With HSE06, we obtain for Ga_Si near the interface of the SiO₂-capped polar faces of Al₀.₂₅Ga₀.₇₅N (d = 2.3 Å into a-SiO₂ from the metal-polar (0001) Al₀.₂₅Ga₀.₇₅N interface (#1), 4 O nearest neighbours) (remark: one site in one model) a net spin magnetic moment in charge state 0 of 1 μ_B, a minimum bond length at the Ga atom (Ga–O bond), charge state 0 of 1.754 Å, an IAO charge of the Ga atom, charge state 0 of 1.15 e and a Hirshfeld spin population of the most spin-polarized atom, N, charge state 0 of 0.79 μ_B.
Calculations on one P guest atom on free-standing monolayer 1H-WSe₂ with a top-and-bottom pair of V_Se (closest possible) (at its landing spot on the sheet) with HSE06-D3(BJ) on r2SCAN+rVV10 geometries yield a total magnetic moment of 1 μ_B and a computed band gap at Γ for a periodic sheet of 79 atoms of 1.13 eV.
With HSE06, we obtain for Hf_Ga near the a-HfO₂/a-InGaZnO₄ interface (at a depth of 1.1 Å in amorphous InGaZnO₄ from interface 1, 5-fold coordinated by O) (remark: one site in one model) a net spin magnetic moment in charge state +1 of 0.00 μ_B, a minimum bond length at the Hf atom (Hf–O bond), charge state +1 of 1.952 Å and an IAO charge of the Hf atom, charge state +1 of 1.50 e.
With HSE06, we obtain for Ti on Ga's site with added H near the interface of amorphous Al2O3 on β-Ga2O3(-201) (at a depth of 2.3 Å inside the β-Ga₂O₃, measured from interface 1) (remark: one site in one model; its depth differs with its charge) a net spin magnetic moment in charge state +2 of 0.00 μ_B.